Calculated properties

We ran DFT (PBEsol) on Al1 In1 N3 Sc1 (space group #156) and found that its calculated minimum direct band gap is 2.181 eV.